Relaxed structures from a DFT study of SiMe3Cl adsorbed on bare TiC(100)

They can include metastable forms and reference structures, such as a clean host or a free molecule. Learned potentials proposed many of the starting structures, and made any amorphous part.

A slab (C55ClH9SiTi52), relaxed in r2SCAN+rVV10 with the first 52 atoms held:
118
Lattice="11.0156 0 0 0 11.0156 0 0 0 28" pbc="T T F"
C 0 0 5
Ti 2.118 0.424 5
C 4.237 0.847 5
Ti 6.355 1.271 5
C 8.473 1.695 5
Ti 10.592 2.118 5
C 1.695 2.542 5
Ti 3.813 2.966 5
C 5.931 3.389 5
Ti 8.05 3.813 5
C 10.168 4.237 5
Ti 1.271 4.66 5
C 3.389 5.084 5
Ti 5.508 5.508 5
C 7.626 5.931 5
Ti 9.745 6.355 5
C 0.847 6.779 5
Ti 2.966 7.203 5
C 5.084 7.626 5
Ti 7.203 8.05 5
C 9.321 8.473 5
Ti 0.424 8.897 5
C 2.542 9.321 5
Ti 4.66 9.745 5
C 6.779 10.168 5
Ti 8.897 10.592 5
Ti 0 0 7.16
C 2.118 0.424 7.16
Ti 4.237 0.847 7.16
C 6.355 1.271 7.16
Ti 8.473 1.695 7.16
C 10.592 2.118 7.16
Ti 1.695 2.542 7.16
C 3.813 2.966 7.16
Ti 5.931 3.389 7.16
C 8.05 3.813 7.16
Ti 10.168 4.237 7.16
C 1.271 4.66 7.16
Ti 3.389 5.084 7.16
C 5.508 5.508 7.16
Ti 7.626 5.931 7.16
C 9.745 6.355 7.16
Ti 0.847 6.779 7.16
C 2.966 7.203 7.16
Ti 5.084 7.626 7.16
C 7.203 8.05 7.16
Ti 9.321 8.473 7.16
C 0.424 8.897 7.16
Ti 2.542 9.321 7.16
C 4.66 9.745 7.16
Ti 6.779 10.168 7.16
C 8.897 10.592 7.16
C 0 0.001 9.328
Ti 2.112 0.423 9.301
C 4.238 0.847 9.32
Ti 6.354 1.27 9.293
C 8.474 1.694 9.321
Ti 10.595 2.112 9.301
C 1.694 2.541 9.323
Ti 3.813 2.965 9.294
C 5.931 3.389 9.321
Ti 8.049 3.813 9.293
C 10.168 4.237 9.319
Ti 1.271 4.66 9.294
C 3.389 5.084 9.321
Ti 5.508 5.508 9.294
C 7.626 5.931 9.321
Ti 9.745 6.355 9.293
C 0.847 6.778 9.32
Ti 2.965 7.203 9.294
C 5.084 7.626 9.321
Ti 7.202 8.05 9.293
C 9.321 8.473 9.321
Ti 0.422 8.903 9.301
C 2.542 9.321 9.322
Ti 4.661 9.745 9.294
C 6.778 10.168 9.319
Ti 8.903 10.593 9.3
Ti 4.237 0.846 11.394
Ti 8.47 1.695 11.394
Ti 1.698 2.544 11.403
Ti 5.931 3.389 11.398
Ti 10.167 4.237 11.389
Ti 3.39 5.086 11.397
Ti 7.626 5.931 11.398
Ti 0.846 6.78 11.396
Ti 5.084 7.626 11.398
Ti 9.318 8.47 11.396
Ti 2.545 9.319 11.397
Ti 6.781 10.168 11.396
Ti -0.001 -0.001 11.454
C 2.128 0.424 11.501
C 6.355 1.271 11.505
C 10.589 2.124 11.508
C 3.816 2.966 11.505
C 8.05 3.813 11.505
C 1.27 4.663 11.504
C 5.508 5.508 11.505
C 9.743 6.355 11.504
C 2.967 7.202 11.505
C 7.202 8.049 11.504
C 0.424 8.888 11.498
C 4.66 9.743 11.505
C 8.887 10.589 11.497
H 1.194 3.171 13.862
H 9.307 2.69 14.159
H 2.336 1.89 14.348
Cl 11.013 10.753 14.277
C 1.523 2.534 14.691
C 9.487 2.395 15.197
Si 0.107 1.537 15.369
H 8.664 1.754 15.519
H 1.928 3.204 15.455
H 9.469 3.304 15.806
C 0.427 0.999 17.119
H 1.374 0.462 17.199
H 10.65 0.344 17.482
H 0.476 1.87 17.778

A slab (C55ClH9SiTi52), relaxed in r2SCAN+rVV10 with the first 52 atoms held:
118
Lattice="11.0156 0 0 0 11.0156 0 0 0 28" pbc="T T F"
C 0 0 5
Ti 2.118 0.424 5
C 4.237 0.847 5
Ti 6.355 1.271 5
C 8.473 1.695 5
Ti 10.592 2.118 5
C 1.695 2.542 5
Ti 3.813 2.966 5
C 5.931 3.389 5
Ti 8.05 3.813 5
C 10.168 4.237 5
Ti 1.271 4.66 5
C 3.389 5.084 5
Ti 5.508 5.508 5
C 7.626 5.931 5
Ti 9.745 6.355 5
C 0.847 6.779 5
Ti 2.966 7.203 5
C 5.084 7.626 5
Ti 7.203 8.05 5
C 9.321 8.473 5
Ti 0.424 8.897 5
C 2.542 9.321 5
Ti 4.66 9.745 5
C 6.779 10.168 5
Ti 8.897 10.592 5
Ti 0 0 7.16
C 2.118 0.424 7.16
Ti 4.237 0.847 7.16
C 6.355 1.271 7.16
Ti 8.473 1.695 7.16
C 10.592 2.118 7.16
Ti 1.695 2.542 7.16
C 3.813 2.966 7.16
Ti 5.931 3.389 7.16
C 8.05 3.813 7.16
Ti 10.168 4.237 7.16
C 1.271 4.66 7.16
Ti 3.389 5.084 7.16
C 5.508 5.508 7.16
Ti 7.626 5.931 7.16
C 9.745 6.355 7.16
Ti 0.847 6.779 7.16
C 2.966 7.203 7.16
Ti 5.084 7.626 7.16
C 7.203 8.05 7.16
Ti 9.321 8.473 7.16
C 0.424 8.897 7.16
Ti 2.542 9.321 7.16
C 4.66 9.745 7.16
Ti 6.779 10.168 7.16
C 8.897 10.592 7.16
C 0 0 9.321
Ti 2.119 0.423 9.293
C 4.237 0.847 9.321
Ti 6.355 1.27 9.294
C 8.473 1.695 9.319
Ti 10.592 2.119 9.293
C 1.694 2.542 9.321
Ti 3.813 2.966 9.294
C 5.931 3.389 9.321
Ti 8.05 3.814 9.293
C 10.168 4.236 9.32
Ti 1.271 4.66 9.294
C 3.389 5.084 9.321
Ti 5.508 5.508 9.293
C 7.626 5.932 9.322
Ti 9.743 6.361 9.301
C 0.847 6.779 9.322
Ti 2.966 7.203 9.293
C 5.083 7.626 9.319
Ti 7.208 8.052 9.301
C 9.32 8.474 9.328
Ti 0.418 8.896 9.3
C 2.543 9.321 9.319
Ti 4.66 9.744 9.294
C 6.779 10.168 9.323
Ti 8.897 10.585 9.301
Ti 0.003 0.002 11.393
Ti 4.235 0.848 11.397
Ti 8.475 1.696 11.389
Ti 1.694 2.542 11.398
Ti 5.931 3.389 11.397
Ti 10.168 4.239 11.397
Ti 3.39 5.084 11.398
Ti 7.623 5.929 11.397
Ti 0.851 6.777 11.396
Ti 5.084 7.625 11.393
Ti 2.541 9.32 11.396
Ti 6.774 10.169 11.403
C 2.119 0.424 11.505
C 6.355 1.274 11.504
C 10.592 2.118 11.505
C 3.813 2.966 11.505
C 8.05 3.813 11.505
C 1.272 4.66 11.505
C 5.507 5.507 11.505
C 9.747 6.346 11.499
C 2.966 7.201 11.504
C 7.193 8.047 11.502
Ti 9.321 8.474 11.454
C 0.433 8.899 11.498
C 4.658 9.745 11.505
C 8.898 10.599 11.508
H 6.987 10.956 13.851
H 9.852 0.61 14.171
Cl 9.412 8.249 14.282
H 6.419 9.335 14.333
C 6.922 10.241 14.679
C 9.784 0.274 15.209
Si 8.607 9.865 15.37
H 6.286 10.705 15.439
H 10.786 0.006 15.55
H 9.437 1.122 15.808
C 8.502 9.243 17.118
H 7.832 8.384 17.19
H 9.482 8.94 17.489
H 8.118 10.027 17.775

A slab (C55ClH9SiTi52), relaxed in r2SCAN+rVV10 with the first 52 atoms held:
118
Lattice="11.0156 0 0 0 11.0156 0 0 0 28" pbc="T T F"
C 0 0 5
Ti 2.118 0.424 5
C 4.237 0.847 5
Ti 6.355 1.271 5
C 8.473 1.695 5
Ti 10.592 2.118 5
C 1.695 2.542 5
Ti 3.813 2.966 5
C 5.931 3.389 5
Ti 8.05 3.813 5
C 10.168 4.237 5
Ti 1.271 4.66 5
C 3.389 5.084 5
Ti 5.508 5.508 5
C 7.626 5.931 5
Ti 9.745 6.355 5
C 0.847 6.779 5
Ti 2.966 7.203 5
C 5.084 7.626 5
Ti 7.203 8.05 5
C 9.321 8.473 5
Ti 0.424 8.897 5
C 2.542 9.321 5
Ti 4.66 9.745 5
C 6.779 10.168 5
Ti 8.897 10.592 5
Ti 0 0 7.16
C 2.118 0.424 7.16
Ti 4.237 0.847 7.16
C 6.355 1.271 7.16
Ti 8.473 1.695 7.16
C 10.592 2.118 7.16
Ti 1.695 2.542 7.16
C 3.813 2.966 7.16
Ti 5.931 3.389 7.16
C 8.05 3.813 7.16
Ti 10.168 4.237 7.16
C 1.271 4.66 7.16
Ti 3.389 5.084 7.16
C 5.508 5.508 7.16
Ti 7.626 5.931 7.16
C 9.745 6.355 7.16
Ti 0.847 6.779 7.16
C 2.966 7.203 7.16
Ti 5.084 7.626 7.16
C 7.203 8.05 7.16
Ti 9.321 8.473 7.16
C 0.424 8.897 7.16
Ti 2.542 9.321 7.16
C 4.66 9.745 7.16
Ti 6.779 10.168 7.16
C 8.897 10.592 7.16
C 0 0 9.321
Ti 2.118 0.424 9.295
C 4.237 0.847 9.321
Ti 6.355 1.27 9.294
C 8.473 1.695 9.321
Ti 10.591 2.12 9.296
C 1.695 2.542 9.322
Ti 3.813 2.966 9.294
C 5.931 3.389 9.321
Ti 8.051 3.815 9.299
C 10.168 4.237 9.325
Ti 1.27 4.66 9.296
C 3.389 5.084 9.32
Ti 5.509 5.508 9.297
C 7.627 5.931 9.325
Ti 9.743 6.352 9.299
C 0.847 6.779 9.32
Ti 2.966 7.203 9.294
C 5.084 7.626 9.321
Ti 7.203 8.048 9.296
C 9.321 8.473 9.32
Ti 0.424 8.898 9.294
C 2.542 9.321 9.321
Ti 4.66 9.745 9.295
C 6.779 10.168 9.32
Ti 8.897 10.592 9.294
Ti 0 0.001 11.399
Ti 4.237 0.847 11.399
Ti 8.472 1.693 11.396
Ti 1.696 2.541 11.398
Ti 5.93 3.388 11.396
Ti 10.169 4.234 11.414
Ti 3.389 5.084 11.398
Ti 7.623 5.931 11.415
Ti 0.849 6.781 11.394
Ti 5.082 7.627 11.398
Ti 9.323 8.476 11.394
Ti 2.542 9.321 11.399
Ti 6.779 10.167 11.398
C 2.119 0.424 11.504
C 6.355 1.271 11.503
C 10.593 2.115 11.502
C 3.813 2.965 11.504
C 8.047 3.809 11.507
C 1.276 4.662 11.501
C 5.505 5.507 11.502
C 9.748 6.36 11.506
C 2.966 7.204 11.504
C 7.202 8.055 11.501
C 0.424 8.898 11.505
C 4.66 9.745 11.504
C 8.898 10.592 11.504
H 10.782 4.726 13.793
H 7.84 6.684 13.787
H 9.578 3.493 14.281
H 7.175 5.09 14.265
C 10.229 4.295 14.638
C 7.654 6.002 14.629
H 10.545 7.565 14.682
H 10.978 3.852 15.298
H 6.948 6.515 15.285
Si 9.263 5.638 15.495
C 10.284 7.18 15.674
H 0.195 6.986 16.216
H 9.738 7.961 16.207
Cl 8.787 4.931 17.39

A slab (C55ClH9SiTi52), relaxed in r2SCAN+rVV10 with the first 52 atoms held:
118
Lattice="11.0156 0 0 0 11.0156 0 0 0 28" pbc="T T F"
C 0 0 5
Ti 2.118 0.424 5
C 4.237 0.847 5
Ti 6.355 1.271 5
C 8.473 1.695 5
Ti 10.592 2.118 5
C 1.695 2.542 5
Ti 3.813 2.966 5
C 5.931 3.389 5
Ti 8.05 3.813 5
C 10.168 4.237 5
Ti 1.271 4.66 5
C 3.389 5.084 5
Ti 5.508 5.508 5
C 7.626 5.931 5
Ti 9.745 6.355 5
C 0.847 6.779 5
Ti 2.966 7.203 5
C 5.084 7.626 5
Ti 7.203 8.05 5
C 9.321 8.473 5
Ti 0.424 8.897 5
C 2.542 9.321 5
Ti 4.66 9.745 5
C 6.779 10.168 5
Ti 8.897 10.592 5
Ti 0 0 7.16
C 2.118 0.424 7.16
Ti 4.237 0.847 7.16
C 6.355 1.271 7.16
Ti 8.473 1.695 7.16
C 10.592 2.118 7.16
Ti 1.695 2.542 7.16
C 3.813 2.966 7.16
Ti 5.931 3.389 7.16
C 8.05 3.813 7.16
Ti 10.168 4.237 7.16
C 1.271 4.66 7.16
Ti 3.389 5.084 7.16
C 5.508 5.508 7.16
Ti 7.626 5.931 7.16
C 9.745 6.355 7.16
Ti 0.847 6.779 7.16
C 2.966 7.203 7.16
Ti 5.084 7.626 7.16
C 7.203 8.05 7.16
Ti 9.321 8.473 7.16
C 0.424 8.897 7.16
Ti 2.542 9.321 7.16
C 4.66 9.745 7.16
Ti 6.779 10.168 7.16
C 8.897 10.592 7.16
C 0 -0.001 9.322
Ti 2.119 0.424 9.294
C 4.237 0.847 9.321
Ti 6.355 1.271 9.294
C 8.473 1.695 9.32
Ti 10.591 2.119 9.294
C 1.695 2.542 9.322
Ti 3.813 2.966 9.295
C 5.931 3.389 9.321
Ti 8.05 3.812 9.294
C 10.168 4.236 9.32
Ti 1.271 4.659 9.292
C 3.39 5.084 9.321
Ti 5.508 5.508 9.294
C 7.626 5.932 9.322
Ti 9.742 6.36 9.299
C 0.847 6.779 9.319
Ti 2.968 7.203 9.292
C 5.083 7.626 9.32
Ti 7.208 8.051 9.301
C 9.321 8.473 9.328
Ti 0.418 8.897 9.299
C 2.543 9.321 9.32
Ti 4.66 9.745 9.294
C 6.779 10.168 9.322
Ti 8.898 10.586 9.301
Ti 0.001 0.002 11.397
Ti 4.237 0.847 11.399
Ti 8.474 1.693 11.398
Ti 1.694 2.542 11.398
Ti 5.931 3.389 11.399
Ti 10.167 4.237 11.394
Ti 3.39 5.084 11.398
Ti 7.624 5.929 11.397
Ti 0.851 6.776 11.385
Ti 5.086 7.627 11.397
Ti 2.541 9.321 11.394
Ti 6.777 10.17 11.397
C 2.118 0.424 11.507
C 6.354 1.271 11.505
C 10.592 2.118 11.505
C 3.813 2.966 11.506
C 8.049 3.814 11.506
C 1.271 4.661 11.506
C 5.507 5.507 11.505
C 9.747 6.348 11.499
C 2.965 7.202 11.506
C 7.195 8.049 11.501
Ti 9.324 8.471 11.453
C 0.431 8.898 11.5
C 4.66 9.745 11.505
C 8.895 10.6 11.501
H 11.003 5.587 14.098
H 1.61 8.137 14.119
Cl 9.189 8.555 14.324
C 10.625 5.784 15.104
C 1.279 8.374 15.133
H 9.614 5.376 15.168
H 1.237 9.461 15.229
Si 10.651 7.596 15.504
H 0.243 5.24 15.811
H 2.034 7.996 15.829
C 10.115 7.917 17.254
H 9.125 7.499 17.446
H 10.078 8.987 17.466
H 10.818 7.457 17.954

A slab (C55ClH9SiTi52), relaxed in r2SCAN+rVV10 with the first 52 atoms held:
118
Lattice="11.0156 0 0 0 11.0156 0 0 0 28" pbc="T T F"
C 0 0 5
Ti 2.118 0.424 5
C 4.237 0.847 5
Ti 6.355 1.271 5
C 8.473 1.695 5
Ti 10.592 2.118 5
C 1.695 2.542 5
Ti 3.813 2.966 5
C 5.931 3.389 5
Ti 8.05 3.813 5
C 10.168 4.237 5
Ti 1.271 4.66 5
C 3.389 5.084 5
Ti 5.508 5.508 5
C 7.626 5.931 5
Ti 9.745 6.355 5
C 0.847 6.779 5
Ti 2.966 7.203 5
C 5.084 7.626 5
Ti 7.203 8.05 5
C 9.321 8.473 5
Ti 0.424 8.897 5
C 2.542 9.321 5
Ti 4.66 9.745 5
C 6.779 10.168 5
Ti 8.897 10.592 5
Ti 0 0 7.16
C 2.118 0.424 7.16
Ti 4.237 0.847 7.16
C 6.355 1.271 7.16
Ti 8.473 1.695 7.16
C 10.592 2.118 7.16
Ti 1.695 2.542 7.16
C 3.813 2.966 7.16
Ti 5.931 3.389 7.16
C 8.05 3.813 7.16
Ti 10.168 4.237 7.16
C 1.271 4.66 7.16
Ti 3.389 5.084 7.16
C 5.508 5.508 7.16
Ti 7.626 5.931 7.16
C 9.745 6.355 7.16
Ti 0.847 6.779 7.16
C 2.966 7.203 7.16
Ti 5.084 7.626 7.16
C 7.203 8.05 7.16
Ti 9.321 8.473 7.16
C 0.424 8.897 7.16
Ti 2.542 9.321 7.16
C 4.66 9.745 7.16
Ti 6.779 10.168 7.16
C 8.897 10.592 7.16
Ti 0.426 8.9 9.185
Ti 2.115 0.416 9.309
C 4.236 0.848 9.313
Ti 6.35 1.272 9.28
C 8.471 1.696 9.318
Ti 10.587 2.137 9.287
C 1.695 2.545 9.321
Ti 3.82 2.962 9.282
C 5.93 3.386 9.31
Ti 8.051 3.815 9.293
C 10.172 4.23 9.324
Ti 1.277 4.645 9.286
C 3.398 5.08 9.316
Ti 5.509 5.504 9.285
C 7.62 5.93 9.332
Ti 9.754 6.363 9.342
Ti 2.96 7.202 9.313
C 5.088 7.625 9.323
Ti 7.186 8.05 9.283
Ti 4.668 9.748 9.279
C 6.768 10.169 9.319
Ti 8.9 10.595 9.308
C 0.854 6.79 9.372
C 9.33 8.491 9.367
C 2.526 9.317 9.356
C 0.002 11.005 9.358
Ti 10.996 0.152 11.428
Ti 4.242 0.87 11.383
Ti 8.433 1.699 11.384
Ti 1.734 2.543 11.386
Ti 5.931 3.371 11.381
Ti 10.161 4.171 11.431
Ti 3.437 5.053 11.383
Ti 7.559 5.886 11.401
C 9.752 6.413 11.443
Ti 5.088 7.611 11.39
Ti 9.134 8.539 11.444
Ti 2.685 9.355 11.426
Ti 6.741 10.2 11.385
C 2.12 0.425 11.513
C 6.348 1.268 11.5
C 10.593 2.105 11.512
C 3.819 2.955 11.497
C 8.027 3.778 11.488
C 1.31 4.645 11.503
C 5.519 5.504 11.501
Ti 0.971 6.612 11.458
C 2.974 7.189 11.514
C 7.193 8.064 11.516
C 4.641 9.742 11.507
C 8.875 10.592 11.507
C 9.746 6.011 12.711
Cl 0.416 8.898 12.684
Si 9.709 6.018 14.558
H 7.776 4.471 14.746
H 9.295 3.58 14.755
H 0.983 5.098 14.777
H 7.813 7.609 14.777
H 1.023 6.861 14.879
H 9.353 8.465 14.895
C 8.802 4.485 15.12
C 0.46 5.972 15.172
C 8.827 7.55 15.179
H 8.771 4.439 16.212
H 0.478 5.914 16.265
H 8.758 7.532 16.27

A slab (C55ClH9SiTi52), relaxed in r2SCAN+rVV10 with the first 52 atoms held:
118
Lattice="11.0156 0 0 0 11.0156 0 0 0 28" pbc="T T F"
C 0 0 5
Ti 2.118 0.424 5
C 4.237 0.847 5
Ti 6.355 1.271 5
C 8.473 1.695 5
Ti 10.592 2.118 5
C 1.695 2.542 5
Ti 3.813 2.966 5
C 5.931 3.389 5
Ti 8.05 3.813 5
C 10.168 4.237 5
Ti 1.271 4.66 5
C 3.389 5.084 5
Ti 5.508 5.508 5
C 7.626 5.931 5
Ti 9.745 6.355 5
C 0.847 6.779 5
Ti 2.966 7.203 5
C 5.084 7.626 5
Ti 7.203 8.05 5
C 9.321 8.473 5
Ti 0.424 8.897 5
C 2.542 9.321 5
Ti 4.66 9.745 5
C 6.779 10.168 5
Ti 8.897 10.592 5
Ti 0 0 7.16
C 2.118 0.424 7.16
Ti 4.237 0.847 7.16
C 6.355 1.271 7.16
Ti 8.473 1.695 7.16
C 10.592 2.118 7.16
Ti 1.695 2.542 7.16
C 3.813 2.966 7.16
Ti 5.931 3.389 7.16
C 8.05 3.813 7.16
Ti 10.168 4.237 7.16
C 1.271 4.66 7.16
Ti 3.389 5.084 7.16
C 5.508 5.508 7.16
Ti 7.626 5.931 7.16
C 9.745 6.355 7.16
Ti 0.847 6.779 7.16
C 2.966 7.203 7.16
Ti 5.084 7.626 7.16
C 7.203 8.05 7.16
Ti 9.321 8.473 7.16
C 0.424 8.897 7.16
Ti 2.542 9.321 7.16
C 4.66 9.745 7.16
Ti 6.779 10.168 7.16
C 8.897 10.592 7.16
Ti 0.421 8.894 9.185
Ti 2.109 0.413 9.338
C 4.243 0.849 9.331
Ti 6.352 1.274 9.286
C 8.466 1.699 9.317
Ti 10.585 2.134 9.285
C 1.691 2.55 9.329
Ti 3.812 2.963 9.295
C 5.932 3.392 9.312
Ti 8.043 3.817 9.282
C 10.167 4.233 9.321
Ti 1.276 4.642 9.287
C 3.392 5.084 9.318
Ti 5.513 5.507 9.279
C 7.627 5.931 9.313
Ti 9.748 6.362 9.308
Ti 2.963 7.201 9.308
C 5.095 7.624 9.318
Ti 7.195 8.046 9.278
Ti 4.677 9.746 9.283
C 6.775 10.17 9.324
Ti 8.902 10.592 9.312
C 0.845 6.791 9.358
C 9.337 8.477 9.355
C 2.534 9.305 9.368
C 11.008 11.005 9.37
C 2.103 0.372 11.431
Ti 4.306 0.889 11.407
Ti 8.427 1.725 11.384
Ti 1.701 2.615 11.427
Ti 5.934 3.408 11.382
Ti 10.129 4.236 11.385
Ti 3.431 5.083 11.381
Ti 7.621 5.908 11.383
Ti 0.867 6.627 11.427
Ti 5.122 7.595 11.384
Ti 9.178 8.437 11.425
Ti 2.731 9.259 11.448
Ti 6.777 10.182 11.39
Ti 10.893 0.163 11.457
C 6.348 1.275 11.501
C 10.559 2.131 11.509
C 3.834 3.001 11.494
C 8.045 3.823 11.497
C 1.27 4.673 11.504
C 5.516 5.51 11.5
C 9.744 6.353 11.512
C 2.988 7.204 11.508
C 7.223 8.051 11.507
C 4.674 9.727 11.513
C 8.891 10.605 11.513
C 2.191 0.7 12.709
Cl 0.431 8.895 12.675
H 4.867 1.342 14.4
H 2.591 3.461 14.377
Si 2.402 0.986 14.517
H 0.906 2.976 14.611
H 4.488 10.667 14.746
C 1.938 2.756 14.897
C 4.195 0.682 14.957
H 0.244 10.97 15.208
H 1.563 9.803 15.344
C 1.293 10.85 15.487
H 4.356 0.872 16.023
H 2.033 2.94 15.971
H 1.382 0.062 16.554

A slab (C55ClH9SiTi52), relaxed in rev-vdW-DF2 with the first 52 atoms held:
118
Lattice="11.0101 0 0 0 11.0101 0 0 0 27.986" pbc="T T F"
C 0 0 4.998
Ti 2.117 0.424 4.998
C 4.235 0.847 4.998
Ti 6.352 1.27 4.998
C 8.469 1.694 4.998
Ti 10.587 2.117 4.998
C 1.694 2.541 4.998
Ti 3.811 2.965 4.998
C 5.928 3.387 4.998
Ti 8.046 3.811 4.998
C 10.163 4.235 4.998
Ti 1.27 4.658 4.998
C 3.387 5.082 4.998
Ti 5.505 5.505 4.998
C 7.622 5.928 4.998
Ti 9.74 6.352 4.998
C 0.847 6.776 4.998
Ti 2.965 7.199 4.998
C 5.082 7.622 4.998
Ti 7.199 8.046 4.998
C 9.316 8.469 4.998
Ti 0.424 8.893 4.998
C 2.541 9.316 4.998
Ti 4.658 9.74 4.998
C 6.776 10.163 4.998
Ti 8.893 10.587 4.998
Ti 0 0 7.156
C 2.117 0.424 7.156
Ti 4.235 0.847 7.156
C 6.352 1.27 7.156
Ti 8.469 1.694 7.156
C 10.587 2.117 7.156
Ti 1.694 2.541 7.156
C 3.811 2.965 7.156
Ti 5.928 3.387 7.156
C 8.046 3.811 7.156
Ti 10.163 4.235 7.156
C 1.27 4.658 7.156
Ti 3.387 5.082 7.156
C 5.505 5.505 7.156
Ti 7.622 5.928 7.156
C 9.74 6.352 7.156
Ti 0.847 6.776 7.156
C 2.965 7.199 7.156
Ti 5.082 7.622 7.156
C 7.199 8.046 7.156
Ti 9.316 8.469 7.156
C 0.424 8.893 7.156
Ti 2.541 9.316 7.156
C 4.658 9.74 7.156
Ti 6.776 10.163 7.156
C 8.893 10.587 7.156
C 0 0.001 9.321
Ti 2.112 0.423 9.294
C 4.235 0.847 9.312
Ti 6.351 1.27 9.286
C 8.47 1.694 9.314
Ti 10.589 2.111 9.293
C 1.694 2.54 9.314
Ti 3.811 2.964 9.287
C 5.928 3.388 9.314
Ti 8.045 3.811 9.286
C 10.163 4.235 9.312
Ti 1.271 4.658 9.287
C 3.388 5.082 9.314
Ti 5.505 5.505 9.287
C 7.622 5.928 9.314
Ti 9.74 6.352 9.286
C 0.847 6.775 9.313
Ti 2.964 7.199 9.287
C 5.082 7.622 9.314
Ti 7.199 8.046 9.287
C 9.316 8.469 9.314
Ti 0.422 8.898 9.294
C 2.541 9.317 9.315
Ti 4.659 9.74 9.287
C 6.775 10.163 9.312
Ti 8.898 10.588 9.293
Ti 0 0.001 11.443
Ti 4.235 0.846 11.386
Ti 8.467 1.695 11.385
Ti 1.698 2.543 11.391
Ti 5.928 3.388 11.389
Ti 10.162 4.235 11.382
Ti 3.389 5.083 11.389
Ti 7.622 5.928 11.389
Ti 0.846 6.777 11.388
Ti 5.082 7.622 11.39
Ti 9.314 8.467 11.388
Ti 2.543 9.315 11.389
Ti 6.777 10.163 11.388
C 2.127 0.425 11.501
C 6.352 1.271 11.505
C 10.584 2.123 11.507
C 3.814 2.965 11.505
C 8.046 3.811 11.506
C 1.27 4.66 11.504
C 5.505 5.505 11.505
C 9.739 6.352 11.504
C 2.965 7.199 11.505
C 7.199 8.045 11.504
C 0.425 8.884 11.499
C 4.658 9.739 11.505
C 8.883 10.585 11.498
H 1.206 3.159 13.876
H 9.284 2.687 14.168
Cl 0.021 10.75 14.276
H 2.379 1.945 14.488
C 1.513 2.568 14.757
C 9.454 2.384 15.214
Si 0.095 1.537 15.402
H 8.628 1.727 15.522
H 1.84 3.292 15.52
H 9.419 3.294 15.835
H 1.359 0.441 17.24
C 0.401 0.974 17.158
H 10.614 0.3 17.504
H 0.433 1.842 17.834

A slab (C55ClH9SiTi52), relaxed in vdW-DF2 with the first 52 atoms held:
118
Lattice="11.2415 0 0 0 11.2415 0 0 0 28.574" pbc="T T F"
C 0 0 5.103
Ti 2.161 0.433 5.103
C 4.324 0.864 5.103
Ti 6.485 1.297 5.103
C 8.647 1.73 5.103
Ti 10.809 2.161 5.103
C 1.73 2.594 5.103
Ti 3.891 3.027 5.103
C 6.053 3.459 5.103
Ti 8.215 3.891 5.103
C 10.376 4.324 5.103
Ti 1.297 4.755 5.103
C 3.459 5.188 5.103
Ti 5.621 5.621 5.103
C 7.782 6.053 5.103
Ti 9.945 6.485 5.103
C 0.864 6.918 5.103
Ti 3.027 7.351 5.103
C 5.188 7.782 5.103
Ti 7.351 8.215 5.103
C 9.512 8.647 5.103
Ti 0.433 9.079 5.103
C 2.594 9.512 5.103
Ti 4.755 9.945 5.103
C 6.918 10.376 5.103
Ti 9.079 10.809 5.103
Ti 0 0 7.307
C 2.161 0.433 7.307
Ti 4.324 0.864 7.307
C 6.485 1.297 7.307
Ti 8.647 1.73 7.307
C 10.809 2.161 7.307
Ti 1.73 2.594 7.307
C 3.891 3.027 7.307
Ti 6.053 3.459 7.307
C 8.215 3.891 7.307
Ti 10.376 4.324 7.307
C 1.297 4.755 7.307
Ti 3.459 5.188 7.307
C 5.621 5.621 7.307
Ti 7.782 6.053 7.307
C 9.945 6.485 7.307
Ti 0.864 6.918 7.307
C 3.027 7.351 7.307
Ti 5.188 7.782 7.307
C 7.351 8.215 7.307
Ti 9.512 8.647 7.307
C 0.433 9.079 7.307
Ti 2.594 9.512 7.307
C 4.755 9.945 7.307
Ti 6.918 10.376 7.307
C 9.079 10.809 7.307
C 0 0 9.519
Ti 2.156 0.431 9.486
C 4.325 0.865 9.511
Ti 6.484 1.297 9.479
C 8.647 1.729 9.511
Ti 10.81 2.156 9.485
C 1.729 2.594 9.511
Ti 3.892 3.026 9.479
C 6.053 3.459 9.512
Ti 8.214 3.891 9.479
C 10.376 4.324 9.51
Ti 1.297 4.757 9.479
C 3.459 5.189 9.512
Ti 5.621 5.621 9.48
C 7.782 6.053 9.512
Ti 9.944 6.486 9.479
C 0.865 6.917 9.511
Ti 3.026 7.35 9.479
C 5.189 7.782 9.512
Ti 7.35 8.215 9.479
C 9.512 8.647 9.513
Ti 0.431 9.085 9.487
C 2.594 9.512 9.513
Ti 4.756 9.945 9.48
C 6.917 10.376 9.511
Ti 9.085 10.81 9.486
Ti 4.322 0.864 11.62
Ti 8.643 1.731 11.617
Ti 1.733 2.597 11.617
Ti 6.052 3.459 11.622
Ti 10.376 4.324 11.614
Ti 3.459 5.189 11.621
Ti 7.782 6.053 11.622
Ti 0.864 6.919 11.621
Ti 5.189 7.783 11.622
Ti 9.509 8.645 11.621
Ti 2.597 9.51 11.621
Ti 6.919 10.377 11.62
Ti 0 0.001 11.67
C 2.169 0.434 11.728
C 6.485 1.298 11.734
C 10.807 2.168 11.735
C 3.892 3.027 11.734
C 8.215 3.891 11.734
C 1.297 4.756 11.734
C 5.621 5.621 11.734
C 9.943 6.485 11.733
C 3.027 7.35 11.733
C 7.35 8.214 11.733
C 0.434 9.072 11.728
C 4.756 9.944 11.733
C 9.071 10.808 11.727
H 1.099 3.093 14.402
H 9.327 2.606 14.525
Cl 0.031 10.974 14.71
H 2.23 2.15 15.393
C 1.268 2.667 15.396
C 9.412 2.261 15.559
H 8.615 1.538 15.746
Si 11.106 1.516 15.891
H 1.334 3.504 16.099
H 9.245 3.126 16.21
C 0.038 0.945 17.677
H 1.006 0.468 17.847
H 10.498 0.229 17.941
H 11.199 1.8 18.355
